First-principles data

thallium hexafluoroantimonate (TlSbF6) (space group R-3m), C2/m starting geometry by LDA -> elastic Debye temperature 184.1 K
ZrNiSi2 (space group Cmcm) by r²SCAN -> elastic Debye temperature 497.9 K
cadmium selenide (CdSe) (space group R3m) by GGA-PBEsol -> elastic Debye temperature 180.2 K; vs experimental value: CdSe (P63mc): Debye temperature 180 K
Hf2O (space group P-3m1) by vdW-DF-cx -> elastic Debye temperature 374.7 K
NaAgSe (space group Cmme) by r²SCAN (remark: doubtful: it relaxed to a cell whose proportions differ from the given one's by over 8%) -> elastic Debye temperature 112.4 K
Co2PdAl4 (space group Imm2) by GGA-PBEsol -> elastic Debye temperature 419.9 K
Sc3Pb7 (space group Cmmm) by GGA-PBEsol -> elastic Debye temperature 163.5 K
ordered ZnSn0.5Si0.5O3 (space group R3) by GGA-PBEsol -> elastic Debye temperature 623.6 K
Ir2Pb (space group Pnma), lattice parameters set to Ir2Sn values by r²SCAN -> elastic Debye temperature 258.7 K
BaHSeI (space group P63mc) by GGA-PBEsol -> elastic Debye temperature 106.7 K
La2Ti2HfZrPt4 (space group C222), on the lattice of La2Sc2HfZrPt4 by r²SCAN -> elastic Debye temperature 218.5 K
FeHf2Si2 (space group Immm) by GGA-PBEsol -> elastic Debye temperature 449.6 K
Al2SSe2 (space group I41md) by GGA-PBEsol -> elastic Debye temperature 227.5 K
Pd2Ga (space group C2/m) by GGA-PBEsol -> elastic Debye temperature 294.2 K
Cr4PtPdNi2 (space group Cmmm), at 10 GPa by r²SCAN -> elastic Debye temperature 487.9 K
VFePd4 (space group Cmmm) by MACE-MPA-0 (machine-learned potential) -> elastic Debye temperature 366.3 K
CdSbSe2Cl (space group C2/m) by GGA-PBEsol -> elastic Debye temperature 195.0 K
Ti2GaC (space group R3m) by r²SCAN -> elastic Debye temperature 628.1 K
Ba2SrCl6 (space group P-62m) by vdW-DF3-opt2 -> elastic Debye temperature 244.2 K
ordered In0.25Ga0.75N (space group Pmm2) by PET-OMat-S (machine-learned potential) -> elastic Debye temperature 536.4 K
Hf3AlAs (space group Cmcm) by GGA-PBEsol -> elastic Debye temperature 255.5 K
ordered Sr0.5Ca1.5IrAgN (space group Fmmm) by HSE12s -> elastic Debye temperature 307.5 K
MgSe2 (space group C2/c) by GGA-PBEsol -> elastic Debye temperature 219.4 K
Au8Zn2Al (space group C2/m) by r²SCAN -> elastic Debye temperature 126.6 K
WRh2 (space group I4/mmm) by HSE12s -> elastic Debye temperature 428.1 K
SrPd3Ge (space group Imma) by r²SCAN -> elastic Debye temperature 247.2 K
Be8Ta3Ti (space group Fmmm) by HSE -> elastic Debye temperature 636.7 K
NiZnAs (space group P4/nmm) by PET-OMat-S (machine-learned potential) -> elastic Debye temperature 319.1 K
MoCu2 (space group I4/mmm) by GGA-PBEsol -> elastic Debye temperature 385.8 K
Sc6Ru3Pd2 (space group Immm) by HSE -> elastic Debye temperature 331.4 K
Pt10InPb (space group Pmmm) by GGA-PBEsol -> elastic Debye temperature 216.3 K
CoNiAs (space group Pnma) by MACE-MPA-0 (machine-learned potential) -> elastic Debye temperature 293.1 K